Relaxed structures from a DFT study of an O vacancy near the interface of amorphous SiO2 on β-Ga2O3(-201)

They can include metastable forms and reference structures, such as a clean host or a free molecule. Learned potentials proposed many of the starting structures, and made any amorphous part.

A reaction's end (Ga60H2O155Si33, charge +2), relaxed in r2SCAN:
250
Lattice="10.5862 0 0 0.3246 10.5813 0 0 0 27.0751" pbc="T T T"
Ga 4.099 6.841 0.289
Ga 8.001 0.608 0.357
Ga 10.269 2.903 0.617
Ga 1.762 4.775 0.674
O 9.784 1.123 0.844
O 3.512 5.18 0.863
O 5.822 7.184 0.898
O 8.057 9.411 0.896
O 1.422 3.049 1.137
O 8.973 6.546 1.053
O 2.067 0.343 1.225
Ga 6.381 8.851 1.278
O 10.767 8.893 1.27
O 6.957 1.647 1.42
O 3.041 8.007 1.385
O 4.12 2.398 1.477
O 6.301 4.495 1.462
O 5.146 10.122 1.524
O 9.087 3.861 1.588
O 0.85 5.971 1.713
Ga 4.56 4.108 2.207
Ga 0.155 0.097 2.268
Ga 5.323 1.229 2.32
Ga 7.449 3.252 2.291
Ga 6.589 6.126 2.325
Ga 9.037 8.472 2.264
Ga 2.476 2.11 2.399
Ga 1.479 7.562 2.413
Ga 3.524 9.622 2.391
Ga 9.701 5.468 2.522
O 7.2 8.015 2.972
O 0.794 1.531 3.332
O 1.711 9.329 3.329
O 9.528 10.068 3.269
O 2.989 3.685 3.422
O 5.087 5.696 3.398
O 10.048 7.298 3.414
O 3.489 0.758 3.451
O 5.789 2.893 3.453
O 7.963 5.332 3.453
O 6.348 0.138 3.661
O 8.517 2.312 3.686
O 4.515 8.573 3.694
O 10.701 4.411 3.772
O 2.303 6.573 3.817
Ga 8.031 0.624 4.147
Ga 10.227 2.698 4.183
Ga 1.842 4.841 4.207
Ga 4.041 6.894 4.245
Ga 6.189 9.064 4.226
Ga 5.598 3.102 5.244
Ga 1.558 9.435 5.203
Ga 3.416 0.959 5.273
Ga 7.791 5.218 5.28
Ga 9.96 7.317 5.264
O 5.079 1.446 5.902
O 7.27 3.571 5.913
O 9.456 5.674 5.937
O 1.026 7.807 5.896
O 3.211 9.88 5.883
O 0.063 0.048 6.007
O 6.599 6.413 6.027
O 8.751 8.51 5.988
O 7.888 0.727 6.054
O 2.268 2.152 6.091
O 10.087 2.824 6.08
O 4.453 4.282 6.074
O 1.681 4.939 6.096
O 3.862 7.061 6.108
O 6.026 9.181 6.07
Ga 7.224 7.915 7.044
Ga 9.42 10.04 6.988
Ga 6.11 0.375 7.076
Ga 0.692 1.578 7.05
Ga 8.308 2.464 7.074
Ga 2.898 3.706 7.067
Ga 10.518 4.556 7.097
Ga 5.065 5.809 7.076
Ga 2.098 6.693 7.069
Ga 4.251 8.818 7.092
O 7.636 9.672 8.029
O 9.486 1.22 8.097
O 1.107 3.323 8.148
O 3.291 5.444 8.101
O 5.473 7.584 8.086
O 2.715 8.22 8.149
O 6.782 1.861 8.227
O 8.965 3.945 8.209
O 0.569 6.081 8.161
O 4.892 10.371 8.154
O 1.663 0.515 8.326
O 8.249 6.851 8.334
O 10.395 8.979 8.294
O 3.917 2.679 8.363
O 6.095 4.767 8.355
Ga 3.352 1.002 8.836
Ga 9.963 7.278 8.824
Ga 5.603 3.097 8.933
Ga 7.792 5.164 8.905
Ga 1.515 9.405 8.856
Ga 7.558 9.698 9.829
Ga 9.32 1.36 9.924
Ga 3.113 5.572 9.928
Ga 5.29 7.712 9.917
Ga 0.949 3.441 9.997
O 4.794 6.042 10.471
O 7.008 8.084 10.455
O 9.158 10.265 10.466
O 0.371 1.811 10.611
O 2.618 3.931 10.599
O 3.15 1.205 10.686
O 9.836 7.328 10.711
O 1.343 9.471 10.719
O 5.574 3.28 10.83
O 7.655 5.193 10.814
O 2.053 6.823 10.766
O 4.266 8.957 10.766
O 10.374 4.599 10.922
O 6.136 0.199 10.988
O 8.267 2.282 11.324
Ga 8.025 7.021 11.633
Ga 10.243 9.16 11.636
Ga 4.183 0.021 11.745
Ga 0.545 6.184 11.687
Ga 5.706 5.018 11.758
Ga 2.709 8.387 11.767
H 6.987 10.544 11.781
Ga 1.429 0.731 11.897
Ga 3.519 2.895 11.98
Ga 8.83 4.137 11.97
Ga 6.416 2.115 12.129
O 8.653 8.638 12.525
O 10.368 0.16 12.683
O 4.749 1.569 12.72
O 6.4 6.509 12.65
O 2.965 10.065 12.682
O 4.218 4.469 12.847
O 0.739 7.86 12.838
O 1.943 2.323 12.894
Ga 9.094 1.384 12.976
O 1.468 5.16 13
O 8.99 5.907 12.973
O 3.714 7.335 13.019
O 6.947 3.635 13.237
O 7.438 0.626 13.345
O 9.698 3.083 13.344
H 5.89 9.267 13.446
Ga 0.861 3.549 13.739
Ga 3.114 5.74 13.665
Ga 5.445 7.618 13.771
Ga 7.636 9.403 13.806
Si 8.49 6.471 14.482
Si 0.615 7.856 14.479
O 7.446 7.746 14.646
Si 6.985 3.8 14.905
O 0.89 9.356 14.949
O 1.741 6.829 15.042
O 9.851 7.157 15.059
O 7.84 5.164 15.198
O 0.741 4.201 15.438
O 4.826 7.223 15.405
O 7.659 2.453 15.509
O 9.211 0.286 15.611
O 5.502 3.918 15.558
O 3.164 5.117 15.678
Si 1.53 5.478 15.981
Si 0.472 10.397 16.115
O 1.091 1.129 16.282
Si 8.088 1.187 16.424
O 3.201 2.735 16.404
Si 4.162 4.025 16.452
Si 4.825 7.99 16.799
O 6.822 0.284 16.878
O 3.875 9.326 16.855
O 6.352 8.437 17.166
Si 2.076 1.972 17.297
O 0.95 5.958 17.372
O 0.509 9.504 17.44
O 8.903 1.653 17.716
O 4.439 4.492 17.974
O 4.204 7.058 17.975
Si 6.721 9.75 18.033
O 2.97 1.011 18.207
O 8.098 4.087 18.155
O 1.267 2.942 18.309
Si 3.775 10.074 18.312
O 9.109 6.391 18.654
Si 4.843 5.846 18.826
O 6.444 6.057 18.756
Si 10.728 6.253 18.762
O 5.33 10.099 18.837
Si 8.439 2.68 18.87
Si 0.972 9.177 18.967
O 7.978 9.503 19.023
Si 7.878 5.415 19.072
O 2.564 9.393 19.164
O 0.703 7.636 19.323
O 7.058 2.156 19.54
Si 0.603 3.419 19.731
O 0.501 5.03 19.728
O 10.529 10.094 19.829
O 9.704 2.785 19.86
O 4.289 5.88 20.335
Si 8.987 9.779 20.281
O 7.875 4.94 20.612
O 1.416 3.038 21.044
O 8.083 0.435 21.114
Si 6.92 1.538 21.05
O 5.465 0.874 21.261
O 9.095 8.535 21.308
O 3.296 10.287 21.726
Si 7.284 4.341 22.011
Si 4.377 5.584 21.951
O 7.311 2.723 22.068
Si 4.127 0.81 22.171
O 3.54 2.295 22.206
O 5.724 4.718 22.162
Si 2.329 3.332 22.347
O 3.012 4.795 22.345
O 0.877 8.787 22.536
Si 9.818 8.648 22.767
Si 2.155 9.776 22.827
O 4.503 6.88 22.918
O 8.262 4.922 23.146
O 1.177 0.579 23.316
O 9.27 10.003 23.489
O 9.313 7.343 23.582
O 4.572 0.485 23.688
O 1.442 3.101 23.709
O 3.06 9.186 24.026
Si 8.256 6.216 24.117
O 6.719 6.633 24.243
Si 0.901 1.729 24.391
Si 5.208 7.169 24.384
O 9.908 1.61 24.742
O 5.511 8.744 24.703
Si 4.399 9.886 24.654
Si 8.982 0.248 24.877
O 7.66 0.726 25.648
O 8.701 5.789 25.598
O 4.263 6.639 25.573
O 1.643 1.447 25.826
O 9.912 9.709 25.912
O 4.069 10.491 26.124
O 0.227 7.232 26.308
O 1.795 9.383 26.333
Si 2.245 0.183 26.659
O 10.708 4.64 26.708
Si 9.774 6.044 26.748
Si 0.362 8.786 26.684

A reaction's end (Ga60H2O155Si33, charge +2), relaxed in r2SCAN:
250
Lattice="10.5862 0 0 0.3246 10.5813 0 0 0 27.0751" pbc="T T T"
Ga 4.119 6.855 0.297
Ga 8.013 0.614 0.363
Ga 10.287 2.908 0.629
Ga 1.776 4.787 0.679
O 9.8 1.127 0.839
O 3.528 5.192 0.862
O 5.843 7.198 0.902
O 8.073 9.42 0.91
O 1.448 3.053 1.122
O 8.976 6.538 1.054
O 2.082 0.342 1.217
Ga 6.397 8.863 1.301
O 10.777 8.889 1.275
O 6.975 1.66 1.423
O 3.064 8.02 1.392
O 4.14 2.411 1.479
O 6.321 4.505 1.466
O 5.162 10.139 1.523
O 9.111 3.865 1.607
O 0.866 5.986 1.716
Ga 4.579 4.122 2.21
Ga 0.176 0.105 2.268
Ga 5.342 1.241 2.327
Ga 7.466 3.262 2.301
Ga 6.612 6.136 2.327
Ga 9.053 8.491 2.283
Ga 2.497 2.125 2.398
Ga 1.501 7.575 2.417
Ga 3.546 9.635 2.398
Ga 9.719 5.484 2.531
O 7.218 8.028 2.985
O 0.812 1.55 3.32
O 1.731 9.343 3.329
O 9.552 10.083 3.276
O 3.005 3.704 3.417
O 5.109 5.711 3.401
O 10.061 7.313 3.426
O 3.509 0.773 3.452
O 5.806 2.903 3.458
O 7.983 5.348 3.459
O 6.372 0.143 3.662
O 8.535 2.321 3.692
O 4.543 8.588 3.701
O 0.139 4.43 3.777
O 2.329 6.59 3.821
Ga 8.052 0.634 4.159
Ga 10.247 2.717 4.176
Ga 1.866 4.859 4.216
Ga 6.213 9.076 4.248
Ga 4.066 6.909 4.254
Ga 1.579 9.453 5.205
Ga 3.45 0.972 5.279
Ga 5.623 3.117 5.252
Ga 7.811 5.255 5.287
Ga 9.979 7.346 5.28
O 5.112 1.459 5.907
O 7.296 3.601 5.904
O 9.48 5.699 5.947
O 1.052 7.824 5.901
O 3.235 9.893 5.878
O 0.08 0.065 5.998
O 6.632 6.449 6.048
O 8.775 8.533 6.026
O 7.909 0.741 6.058
O 2.301 2.175 6.085
O 10.118 2.851 6.072
O 4.479 4.306 6.073
O 1.714 4.965 6.104
O 3.894 7.081 6.117
O 6.054 9.201 6.091
Ga 0.72 1.596 7.024
Ga 9.434 10.07 7.015
Ga 6.139 0.392 7.107
Ga 8.331 2.491 7.055
Ga 2.929 3.728 7.072
Ga 10.55 4.581 7.101
Ga 5.098 5.829 7.081
Ga 2.128 6.714 7.082
Ga 7.245 7.959 7.094
Ga 4.276 8.839 7.103
O 9.525 1.245 8.064
O 1.145 3.352 8.147
O 3.331 5.471 8.121
O 5.505 7.6 8.113
O 2.742 8.24 8.148
O 7.649 9.711 8.105
O 4.89 10.396 8.138
O 6.82 1.9 8.206
O 8.997 3.963 8.204
O 0.592 6.113 8.164
O 1.679 0.546 8.313
O 10.43 9.017 8.307
O 3.946 2.704 8.363
O 6.12 4.78 8.356
O 8.264 6.878 8.364
Ga 3.369 1.034 8.826
Ga 9.981 7.317 8.809
Ga 1.555 9.434 8.846
Ga 5.636 3.104 8.947
Ga 7.817 5.178 8.889
Ga 9.373 1.396 9.873
Ga 5.377 7.706 9.946
Ga 7.489 9.876 9.947
Ga 1.004 3.474 9.996
Ga 3.214 5.582 9.955
O 4.888 6.043 10.533
O 7.056 8.18 10.531
O 9.186 10.328 10.48
O 0.4 1.855 10.614
O 2.667 3.958 10.623
O 3.125 1.224 10.673
O 9.893 7.374 10.7
O 1.413 9.499 10.714
O 5.61 3.278 10.827
O 7.695 5.248 10.799
O 2.159 6.841 10.806
O 4.324 8.937 10.774
O 6.026 0.394 10.864
O 10.426 4.651 10.904
O 8.312 2.34 11.237
Ga 4.283 0.067 11.633
Ga 8.102 7.094 11.604
Ga 10.316 9.219 11.581
Ga 0.611 6.225 11.659
Ga 5.807 4.955 11.8
Ga 2.791 8.414 11.789
Ga 1.511 0.759 11.884
Ga 8.856 4.187 11.918
Ga 6.434 1.914 11.997
Ga 3.573 2.916 12.009
O 8.83 8.678 12.594
O 10.432 0.214 12.678
O 4.748 1.597 12.74
O 6.481 6.493 12.707
O 3.066 10.091 12.668
Ga 9.152 1.472 12.795
O 0.805 7.867 12.828
O 1.971 2.357 12.903
O 4.252 4.504 12.861
O 1.481 5.2 13.015
O 8.999 5.961 12.951
O 3.77 7.382 13.138
O 6.93 3.647 13.178
O 9.704 3.152 13.294
O 7.544 0.714 13.358
Ga 0.865 3.575 13.71
Ga 3.13 5.742 13.65
Ga 5.5 7.461 13.894
Ga 8.208 9.607 14.001
H 4.672 9.695 14.071
H 5.395 9.701 14.314
Si 8.371 6.56 14.386
Si 0.55 7.862 14.445
O 7.356 7.972 14.526
Si 6.913 3.833 14.832
O 0.784 9.381 14.905
O 9.709 7.28 15.009
O 7.685 5.277 15.129
O 1.629 6.859 15.097
O 0.671 4.203 15.416
O 7.607 2.509 15.504
O 5.429 3.897 15.513
O 4.903 7.053 15.522
O 8.979 0.107 15.582
O 3.093 5.124 15.643
Si 1.457 5.475 15.969
Si 0.344 10.369 16.095
O 0.882 1.156 16.229
O 3.085 2.73 16.325
Si 7.938 1.198 16.387
Si 4.081 4.003 16.396
O 3.83 9.223 16.826
O 6.669 0.329 16.887
Si 4.814 7.91 16.861
Si 1.951 1.967 17.212
O 6.32 8.429 17.22
O 0.89 5.907 17.383
O 0.424 9.476 17.412
O 8.85 1.589 17.641
O 4.345 4.443 17.931
O 2.835 0.939 18.049
O 4.161 7.024 18.047
O 8.094 4.024 18.144
Si 6.627 9.778 18.056
O 1.214 2.932 18.279
Si 3.677 10.028 18.251
O 9.033 6.36 18.629
O 6.386 5.947 18.713
Si 8.42 2.604 18.836
Si 4.786 5.758 18.827
Si 10.65 6.217 18.752
O 5.213 10.111 18.819
Si 0.889 9.147 18.944
O 7.888 9.551 19.042
Si 7.832 5.35 19.054
O 2.48 9.364 19.129
O 0.618 7.608 19.303
O 7.046 2.082 19.52
Si 0.555 3.387 19.712
O 0.398 4.993 19.725
O 9.683 2.688 19.824
O 10.459 10.075 19.8
O 4.261 5.774 20.342
Si 8.929 9.764 20.292
O 7.831 4.901 20.601
O 1.377 3.03 21.023
Si 6.896 1.505 21.05
O 8.064 0.412 21.156
O 5.444 0.833 21.248
O 9.056 8.51 21.302
O 3.272 10.246 21.699
Si 7.261 4.313 22.014
Si 4.353 5.534 21.967
Si 4.092 0.781 22.141
O 3.507 2.268 22.129
O 7.284 2.697 22.055
O 5.702 4.678 22.192
Si 2.299 3.3 22.327
O 2.983 4.761 22.366
O 0.854 8.757 22.506
Si 9.797 8.617 22.758
Si 2.134 9.74 22.808
O 4.486 6.845 22.909
O 8.25 4.891 23.139
O 1.158 0.546 23.292
O 9.254 9.963 23.497
O 9.308 7.303 23.564
O 4.511 0.493 23.672
O 1.426 3.058 23.691
O 3.039 9.157 24.009
Si 8.249 6.185 24.115
O 6.713 6.611 24.233
Si 0.892 1.688 24.379
Si 5.206 7.161 24.366
O 5.513 8.745 24.622
Si 4.38 9.867 24.628
O 9.899 1.578 24.727
Si 8.972 0.22 24.879
O 8.698 5.767 25.596
O 4.273 6.665 25.576
O 7.655 0.706 25.652
O 1.648 1.41 25.804
O 9.914 9.697 25.918
O 4.071 10.447 26.112
O 10.804 7.223 26.304
O 1.797 9.359 26.336
Si 2.251 0.158 26.655
O 10.715 4.64 26.714
Si 9.769 6.034 26.749
Si 0.361 8.773 26.69

A reaction's end (Ga60H2O155Si33, charge +2), relaxed in HSE06:
250
Lattice="10.5862 0 0 0.3246 10.5813 0 0 0 27.0751" pbc="T T T"
Ga 7.993 0.606 0.349
Ga 4.103 6.837 0.291
Ga 10.254 2.915 0.636
Ga 1.749 4.781 0.682
O 9.767 1.137 0.845
O 3.498 5.184 0.859
O 5.813 7.186 0.922
O 8.046 9.416 0.904
O 1.412 3.052 1.128
O 8.973 6.555 1.057
O 2.064 0.341 1.218
Ga 6.377 8.85 1.3
O 10.762 8.9 1.272
O 6.944 1.644 1.412
O 3.042 8.006 1.389
O 4.109 2.397 1.487
O 6.284 4.495 1.482
O 5.14 10.118 1.539
O 9.072 3.869 1.605
O 0.839 5.98 1.72
Ga 4.544 4.106 2.211
Ga 0.14 0.101 2.263
Ga 5.314 1.228 2.318
Ga 7.431 3.243 2.285
Ga 6.568 6.124 2.344
Ga 9.029 8.48 2.271
Ga 2.464 2.111 2.395
Ga 1.482 7.566 2.41
Ga 3.516 9.623 2.396
Ga 9.684 5.483 2.531
O 7.188 8.03 2.982
O 0.774 1.54 3.314
O 1.701 9.327 3.33
O 9.517 10.075 3.265
O 2.967 3.694 3.407
O 5.069 5.698 3.41
O 10.026 7.308 3.426
O 3.467 0.757 3.455
O 5.774 2.884 3.457
O 7.949 5.358 3.463
O 6.339 0.137 3.666
O 8.502 2.306 3.681
O 4.507 8.573 3.706
O 10.69 4.416 3.769
O 2.296 6.575 3.818
Ga 8.02 0.621 4.151
Ga 10.21 2.705 4.166
Ga 1.828 4.847 4.204
Ga 6.175 9.07 4.239
Ga 4.028 6.898 4.254
Ga 1.546 9.422 5.204
Ga 3.414 0.937 5.279
Ga 5.593 3.08 5.251
Ga 7.775 5.226 5.286
Ga 9.945 7.32 5.276
O 5.074 1.425 5.907
O 7.264 3.57 5.895
O 9.446 5.671 5.931
O 1.019 7.794 5.896
O 3.199 9.861 5.881
O 0.048 0.027 6.011
O 8.748 8.497 6.037
O 7.879 0.712 6.052
O 2.271 2.129 6.106
O 10.086 2.815 6.062
O 4.452 4.257 6.092
O 1.682 4.93 6.091
O 6.598 6.406 6.069
O 3.857 7.042 6.119
O 6.022 9.165 6.085
Ga 0.674 1.564 7.026
Ga 9.399 10.039 7.016
Ga 6.103 0.358 7.1
Ga 8.294 2.458 7.052
Ga 2.891 3.69 7.069
Ga 10.511 4.55 7.08
Ga 5.059 5.79 7.085
Ga 2.088 6.678 7.075
Ga 7.211 7.923 7.091
Ga 4.24 8.801 7.096
O 9.472 1.218 8.074
O 1.102 3.329 8.135
O 3.28 5.425 8.115
O 0.55 6.077 8.142
O 5.451 7.571 8.114
O 7.612 9.678 8.086
O 4.851 10.358 8.136
O 6.774 1.871 8.193
O 8.957 3.939 8.18
O 2.704 8.205 8.151
O 1.633 0.506 8.314
O 10.401 8.975 8.31
O 3.901 2.661 8.387
O 6.079 4.745 8.367
O 8.233 6.841 8.361
Ga 3.321 0.988 8.81
Ga 9.95 7.275 8.81
Ga 1.516 9.396 8.848
Ga 5.596 3.068 8.948
Ga 7.782 5.143 8.885
Ga 9.297 1.357 9.892
Ga 3.144 5.507 9.945
Ga 5.297 7.67 9.945
Ga 7.473 9.8 9.922
Ga 0.941 3.46 9.975
O 9.165 10.26 10.444
O 0.356 1.823 10.544
O 4.8 6.005 10.514
O 6.983 8.122 10.486
O 2.623 3.874 10.616
O 3.059 1.077 10.678
O 9.862 7.326 10.695
O 1.407 9.461 10.741
O 6.035 0.345 10.85
O 5.586 3.235 10.834
O 7.669 5.187 10.789
O 2.053 6.752 10.773
O 4.247 8.905 10.825
O 10.368 4.581 10.925
O 8.294 2.269 11.284
Ga 4.322 0.019 11.59
Ga 8.029 7.012 11.582
Ga 10.245 9.164 11.601
Ga 0.513 6.161 11.692
Ga 2.699 8.279 11.74
Ga 1.405 0.772 11.76
Ga 5.744 4.926 11.784
Ga 6.428 1.887 12.007
Ga 3.524 2.882 12.042
Ga 8.794 4.112 11.959
O 8.681 8.619 12.492
O 10.401 0.172 12.63
O 6.405 6.462 12.63
O 4.705 1.532 12.699
O 2.982 10.06 12.728
O 0.766 7.873 12.83
Ga 9.106 1.379 12.946
O 1.922 2.288 12.887
O 4.206 4.458 12.86
O 9.004 5.925 12.934
O 1.458 5.15 13.004
O 3.699 7.34 13.068
O 6.948 3.625 13.175
O 9.696 3.077 13.322
H 5.831 9.27 13.325
O 7.453 0.68 13.35
Ga 7.522 9.454 13.576
Ga 0.846 3.538 13.725
Ga 3.101 5.723 13.662
H 2.947 10.111 13.69
Ga 5.485 7.548 13.784
Si 8.452 6.524 14.412
O 7.397 7.799 14.537
Si 0.588 7.88 14.468
Si 6.984 3.823 14.837
O 0.926 9.383 14.938
O 1.679 6.833 15.046
O 9.792 7.235 15.014
O 7.812 5.211 15.128
O 0.754 4.183 15.426
O 4.833 7.251 15.421
O 7.658 2.502 15.495
O 5.502 3.956 15.505
O 9.273 0.372 15.606
O 3.154 5.148 15.654
Si 1.511 5.475 15.968
Si 0.497 10.43 16.114
O 1.172 1.12 16.288
Si 8.114 1.241 16.402
O 3.228 2.785 16.409
Si 4.186 4.077 16.426
Si 4.869 8.026 16.805
O 3.921 9.366 16.834
O 6.87 0.318 16.875
O 6.398 8.471 17.141
Si 2.128 1.995 17.307
O 0.931 5.935 17.362
O 0.511 9.521 17.424
O 8.912 1.719 17.699
O 4.483 4.564 17.935
O 4.254 7.125 18.005
Si 6.766 9.778 18.015
O 3.056 1.053 18.198
O 8.089 4.125 18.18
O 1.298 2.934 18.323
Si 3.819 10.105 18.297
O 9.141 6.403 18.704
Si 4.876 5.89 18.834
O 6.474 6.106 18.801
Si 10.757 6.258 18.768
O 5.371 10.108 18.82
Si 8.446 2.714 18.873
Si 0.994 9.194 18.943
O 8.007 9.52 19.016
Si 7.898 5.443 19.11
O 2.582 9.445 19.123
O 0.761 7.645 19.286
O 7.082 2.166 19.553
Si 0.627 3.43 19.733
O 0.556 5.041 19.728
O 9.721 2.819 19.847
O 10.551 10.09 19.817
O 4.304 5.879 20.335
Si 9.01 9.787 20.277
O 7.892 4.949 20.641
O 8.107 0.44 21.113
Si 6.942 1.54 21.057
O 1.42 3.04 21.052
O 5.491 0.87 21.273
O 9.119 8.543 21.301
O 3.322 10.274 21.725
Si 4.39 5.579 21.95
Si 7.295 4.338 22.028
O 7.324 2.722 22.078
Si 4.144 0.805 22.17
O 3.549 2.286 22.182
O 5.735 4.715 22.164
Si 2.345 3.325 22.344
O 3.03 4.785 22.339
O 0.894 8.787 22.531
Si 9.837 8.643 22.761
Si 2.17 9.774 22.819
O 4.512 6.869 22.919
O 8.266 4.911 23.17
O 1.196 0.582 23.292
O 9.286 9.986 23.496
O 9.332 7.33 23.56
O 4.569 0.494 23.693
O 1.466 3.092 23.709
O 3.063 9.19 24.026
Si 8.268 6.221 24.117
O 6.737 6.653 24.228
Si 0.919 1.718 24.378
Si 5.222 7.173 24.378
Si 4.402 9.888 24.65
O 9.927 1.597 24.722
O 5.515 8.749 24.681
Si 8.995 0.244 24.873
O 7.677 0.732 25.638
O 8.703 5.813 25.604
O 4.294 6.646 25.577
O 1.657 1.428 25.809
O 9.915 9.716 25.922
O 4.072 10.476 26.124
O 0.226 7.238 26.317
O 1.795 9.377 26.336
Si 2.249 0.174 26.656
O 10.693 4.649 26.723
Si 0.361 8.79 26.691
Si 9.771 6.055 26.758
